Computed values

compound & symmetry & system & method & remark & result \\
\hline
As1 Ga1 & - & S$_{As}$–Mg$_{Ga}$ complex, charge 0, C3v symmetry, local vibrational mode: the 2nd highest of 2, 2-fold degenerate & r2SCAN & - & isotope shift of the harmonic wavenumber (²⁶Mg in place of ²⁴Mg at the defect's Mg) -9.2 cm-1 \\
A-type La$_2$O$_3$ & - & Ni$_{La}$, charge +1, spin 2, about Cs symmetry, nucleus: La with 7 O at 2.37 to 2.76 Å, 3.93 Å from the atom with the most spin, mean of 2 alike & HSE06 & a lower, rearranged state exists & net spin on the atom (in its Voronoi cell) 0.004 electrons; net p spin on the atom (in its PAW sphere) 0.001 electrons; net d spin on the atom (in its PAW sphere) 0.001 electrons; net f spin on the atom (in its PAW sphere) 0.001 electrons \\
a single Pd adatom on Ru(10-10) & - & - & transition-state theory on PBEsol & the same calculation in r2SCAN+rVV10 missed its lab check on barriers & rate per path of hopping in the easiest direction (25 °C) 1.2e+07 s⁻¹; rate per path of hopping in the easiest direction (100 °C) 1.6e+08 s⁻¹; rate per path of hopping in the easiest direction (250 °C) 3.2e+09 s⁻¹; rate per path of hopping in the easiest direction (400 °C) 1.7e+10 s⁻¹ \\
Ga1 N1 & - & Ca$_{Ga}$–B$_{Ga}$ complex, charge 0, Cs symmetry, local vibrational mode: the 2nd highest of 9 & r2SCAN & - & harmonic wavenumber 920 cm-1; harmonic wavenumber (¹⁰B in place of ¹¹B at the defect's B) 950 cm-1 \\
amorphous form of InGaZnO$_4$ & - & O atom (bonded to 2 In and 1 Zn; to 3 In and 1 Zn without the defect; 3.85 Å from the defect) at an O vacancy with one H 4.0 Å away (charge -1; as H on metal; the missing O was bonded to 1 In, 1 Ga and 1 Zn; the metals nearest to the vacant site are Ga at 1.4 Å, In at 1.7 Å, Zn at 2.2 Å, Zn at 3.3 Å and In at 3.5 Å) & r2SCAN & not checked against measurements; a learned potential made the glass; metals trap two of the electrons, and in HSE06 such forms are almost never as stable as charge +1; without the cell's charged background, about 0.2 eV higher per unit of positive charge; with the core hole its sign may differ & initial-state O 1s binding-energy shift (relative to its element's mean in the defect-free film) -0.35 eV; initial-state O 1s binding-energy shift (relative to the same atom without the defect) -0.14 eV \\
α-Al$_2$O$_3$ & - & W$_{i}$, N↑ − N↓ equivalent to 1 μB at q = -1 and 0 μB at q = -2 & DD-r²SCAN + one-dimensional multiphonon theory with HSE06 coupling & one charge is never the lowest (negative U); such values missed their lab check badly, and real capture can be far faster & direct multiphonon capture cross-section at 300 K (electron capture at charge -1) 2.1e-19 cm² \\
V_O–H complex near the m-HfO$_2$(001)/a-SiO$_2$ interface & - & interface 2, 0.8 Å deep in the monoclinic HfO$_2$ & r2SCAN & one site in one model; a metastable level in HSE06; the passivant doesn't stay bonded at the defect; includes a wider rearrangement of the stack; its depth differs with its charge; the same calculation in HSE06 missed its lab check & transition level above valence band of monoclinic HfO2 (+3/+2) 3.07 eV \\
TiN (100) surface, no adsorbates & - & etch step XeF2(g) → 2 F (each on 1 Ti) + Xe (near the surface, with no covalent bond to it) (XeF2 breaking its Xe-F bond), 1.16 nm² supercell & r²SCAN+rVV10 & not checked against measurements; no saddle was found & activation barrier (from the start of the path) 0.00 eV \\
Al2 As1 Sb1 & No. 115 & Co$_{i}$, ordered alloy, chemical potentials referenced to the elemental phases & rev-vdW-DF2 with HSE06 band edges & a lower state may be missing; not checked against measurements & formation energy with Fermi level in mid gap 1.59 eV; most stable charge with Fermi level in mid gap 1 e \\
Hf1 O4 Zr1 & No. 7 & Ag$_{Hf}$, N↑ − N↓ equivalent to 0 μB at q = -1 and 1 μB at q = -2 & r2SCAN & such energies were too low in their lab check & vertical emission energy if radiative (electron capture at charge -1) 2.20 eV; vertical photoionization energy (electron release from charge -2) 3.97 eV \\
amorphous In-Ga-Zn-O (In:Ga:Zn = 1:1:2) & - & O atom (bonded to 4 Zn; 3.10 Å from the defect) at an O vacancy holding two H (charge 0; as two H on metals; the missing O was bonded to 1 In, 1 Ga and 2 Zn; nearest metals In at 2.1 Å, Zn at 2.1 Å, Zn at 2.1 Å, Ga at 2.5 Å and Zn at 3.4 Å) & LAK on r²SCAN geometries & such values missed their lab check; a learned potential made the glass & quadrupole coupling C_Q of ¹⁷O -0.99 MHz \\
Zr & No. 194 & (0001)[2-1-10] shear loading, all other σ$_{ij}$ = 0 & r2SCAN & - & strain energy (at 1.4% shear strain) 0.5 meV/atom; strain energy (at 3.5% shear strain) 3.0 meV/atom; strain energy (at 7% shear strain) 11.6 meV/atom; strain energy (at 10.5% shear strain) 24.8 meV/atom; strain energy (at 14% shear strain) 41.4 meV/atom; strain energy (at 15.8% shear strain) 50.6 meV/atom \\
diamond-cubic Ge & Fd-3m & As on Ge's site next to In on Ge's site, at the measured lattice, charge 0, atom: As with 3 Ge at 2.46 Å and 1 In at 2.62 Å, part of the defect & r2SCAN & - & Bader charge of As (ground state) -0.50 e \\
Mg1 O1 & - & N$_{O}$–N$_{O}$ complex, charge +3, spin 1/2, about C2v symmetry, nucleus: O with 6 Mg at 2.07 to 2.15 Å, 2.87 Å from the atom with the most spin, mean of 4 alike & HSE06 & - & principal ¹⁷O hyperfine value (smallest in size) -1.63 MHz; principal ¹⁷O hyperfine value (middle in size) -1.66 MHz; principal ¹⁷O hyperfine value (largest in size) -5.72 MHz; core-polarization part of the isotropic ¹⁷O hyperfine coupling 0.87 MHz \\
initially clean Nb(110) after adsorption of 3.3 H atoms per nm² & - & reaction 1/2 H2(g) → H(surface), 0.92 nm² supercell & RPBE//r²SCAN+rVV10 & r2SCAN+rVV10 missed its lab check & mean reaction energy (from zero up to this coverage) -0.83 eV; mean reaction energy (from 1.1 per nm² up to this coverage) -0.84 eV \\
the aqueous cleavage of the In-As bond of In(OH)2(H2O)-AsH2 (a cluster model of InAs) by water & - & 4 further explicit waters, in pure water, hydrolysis & ωB97M-V/C-PCM//B3LYP-D4 & this method missed its lab check; the change with temperature is unreliable; the metal has fewer neighbors than in many solids, so may react far more easily than its film; the metal may hold too few waters; ωB97M-V's barriers on metals are below measured ones & log10 of the Eyring rate per bond in s⁻¹ (80 °C, in pure water) -4.9; log10 of the Eyring rate per bond in s⁻¹ (160 °C, in pure water) -2.6 \\
BP (F-43m) with Si on 6.25% of the B sites (2.7×10²¹ cm⁻³) & - & periodic array of neutral dopants, at the undoped r2SCAN lattice, no spin-orbit coupling & r2SCAN & the same calculation in HSE06 missed its lab check & theoretical change in the band gap (undoped host with as many electrons in jellium) -0.020 eV; optical effective mass (undoped host with as many electrons in jellium) 0.443 m_e; unscreened plasma energy (undoped host with as many electrons in jellium) 2.89 eV \\
V_O–S complex near the a-HfO$_2$/a-InGaZnO$_4$ interface & - & distance from interface 1 into the amorphous HfO$_2$: 5.7 Å & TASK & one site in one model; the passivant doesn't stay bonded at the defect; includes a wider rearrangement of the stack; an unsure charge correction; the same calculation in HSE06 missed its lab check & transition level above valence band of amorphous InGaZnO4 (+6/0) 2.12 eV \\
amorphous GaZnO_x (Ga/Zn = 1/1) & - & O vacancy holding one H (charge 0; as H on metal; the missing O was bonded to 2 Ga and 2 Zn; nearest metals Ga at 1.6 Å, Ga at 1.7 Å, Zn at 2.1 Å, Zn at 2.4 Å and Zn at 2.9 Å) & HSE06 & not checked against measurements; a learned potential made the glass & energy relative to the mean of the two neighbouring charge states (positive if this form is never stable) 1.10 eV \\
amorphous InGaO_x (In/Ga = 1/5) & - & O atom (bonded to 1 In and 2 Ga; to 2 Ga without the defect; 3.52 Å from the defect) at an O vacancy (charge 0; the missing O was bonded to 1 In and 2 Ga; nearest metals Ga at 1.4 Å, In at 2.0 Å, Ga at 2.7 Å, Ga at 2.9 Å and Ga at 3.3 Å) & HSE06 on r²SCAN geometries & such values missed their lab check; a learned potential made the glass & quadrupole coupling C_Q of ¹⁷O 5.50 MHz \\
chd adsorbed on Ir(111) precovered with 1.9 (Cp) per nm² & - & 1.61 nm² cell, chd: 1,3-cyclohexadiene & r²SCAN+rVV10//rev-vdW-DF2 & the same calculation in rev-vdW-DF2 missed its lab check on clean surfaces; the layer has a lower arrangement that the search missed; the clean surface's cell may differ in width & change in adsorption energy from the clean surface (positive if weaker) 0.40 eV \\
Rh(acac)3 adsorbed on Rh(211) precovered with 5.6 CO per nm² & - & 1.78 nm² cell, acac: acetylacetonate & optB88-vdW//rev-vdW-DF2 & the same calculation in rev-vdW-DF2 missed its lab check on clean surfaces & adsorption energy (negative if bound) -2.62 eV; change in adsorption energy from the clean surface (positive if weaker) 0.36 eV \\
O interstitial in amorphous Ga-Zn-O (Ga:Zn = 1:2) & - & charge 0, as a peroxide ion, with O bonded to Ga at 1.94 Å, Ga at 1.94 Å, and O bonded to Zn at 2.05 Å, Zn at 2.06 Å & r2SCAN & a learned potential made the glass; the holes would rather be in the valence band & O-O bond length 1.488 Å; highest harmonic wavenumber of the defect's atoms, with the host held 879 cm-1; mean Bader charge of that O -0.72 e \\
Al1 N2 Ti1 & No. 141 & vacancy-assisted Fe migration, alloy with ordered site occupancy, diffusing atom at a N lattice site, forming a pair with a missing N atom & r2SCAN & - & Bader charge of Fe (in the lowest state) -2.11 e; magnetic moment of Fe (in the lowest state) 0 μB; relaxation volume (in the lowest state) 9.5 Å³; shortest Fe-Ti distance (in the lowest state) 2.06 Å; shortest Fe-Al distance (in the lowest state) 2.13 Å; shortest Fe-N distance (in the lowest state) 2.60 Å \\
SiO2 on Si0.5Ge0.5(001) strained to Si & - & Si dangling bond (backed by two Si and one Ge, a centre of the Pb family) near the interface, 0.9 Å into the Si0.5Ge0.5 from interface 1, total charge 0, reaction: Si-F + H2O → Si-OH + HF & RPBE & one path at one site in one model; not checked against measurements & energy of the transition state relative to the neutral passivated site alone and H2O in the gas 1.44 eV; energy of the final state relative to the neutral passivated site alone and H2O in the gas 0.61 eV \\
tmeda(ads) → CH$_3$N(CH$_2$)CH$_2$CH$_2$N(CH$_3$)CH$_3$(ads) + H(ads) on the Co/Si-terminated CoSi$_2$(110) surface & - & tmeda: tetramethylethylenediamine & RPBE//rev-vdW-DF2 & the reactant is unbound in this method, so this means little & activation barrier from the adsorbed reactant 0.91 eV \\
α-cristobalite SiO$_2$(101) surface with 4.9 single silanol groups/nm² & - & reaction O-AlMe2* + H2 → O-AlHMe* + CH4 (co-reactant's ligand exchange; following O-H* + AlMe3 → O-AlMe2* + CH4; the grafted Al is bonded to one O and one OH of the surface), cell area 1.63 nm² & HSE06-D3(BJ)//r²SCAN+rVV10 & r2SCAN+rVV10 missed its lab check on barriers; includes a rearrangement after desorption & overall barrier (largest rise from any state to a later one, desorption included) 1.69 eV \\
prereaction complex for gas-phase formation of HfH$_2$F$_2$ and HF from HfHF$_3$ and H$_2$ by protonolysis & - & 2S+1 = 1 & r²SCAN-D4//ωB97X-D3(BJ) & not checked against measurements & enthalpy at 298 K relative to the separated reactants -2.0 kJ/mol \\
hydroxylated β-Ga2O3(010), with 5.8 terminal OH and 5.8 bridging OH per nm² & - & etch step HF(g) → F (on 1 Ga) + H (on 1 O) (HF splitting its H-F bond, starting over Ga and O), 1.37 nm² cell & r²SCAN+rVV10 & charges from the smooth valence density & Bader charge of the reacting Ga atom at the transition state 1.96 e; Bader charge of the reacting O atom at the transition state -1.28 e; Bader charge of the reacting F atom at the transition state -0.84 e; Bader charge of the reacting H atom at the transition state 0.80 e \\
the first transition state in the aqueous cleavage of the In-P bond of In(OH)2(H2O)-PH2 (a cluster model of InP) by acid hydrolysis with H3O⁺ & - & 3 further explicit waters, etchant at 1 mol/L, hydrolysis; at this point: 3 H transfers & B3LYP-D4/C-PCM & - & In-P distance (bond to the leaving group) 2.523 Å; magnitude of the imaginary frequency 1142 cm-1 \\
h-BN & P63/mmc & C on N's site next to Mg on B's site, at the measured lattice, charge 0, atom: Mg with 3 N at 1.94 to 2.14 Å and 1 C at 2.11 Å, part of the defect & PBEsol ΔSCF on r²SCAN geometries & such values missed their lab check, which had only other elements; the frozen core may make Mg's shifts 10 to 20% too large & core-level Mg 2p binding-energy shift (relative to Mg on B's site at charge -1) 2.27 eV \\
elementary step Mo(NH$_3$)P(PF$_3$)$_3$* → MoP(PF$_3$)$_3$* + NH$_3$* on the Mo/N termination of β-Mo$_2$N(001) & - & - & RPBE//rev-vdW-DF2 & this method puts whole depositions too far uphill; the program warned about an electronic state & reaction energy (each species adsorbed separately) -1.15 eV \\